First-principles data

[HSE06] orthorhombic La2Ti3O9 (space group #65): calculated band gap E_g = 3.5 eV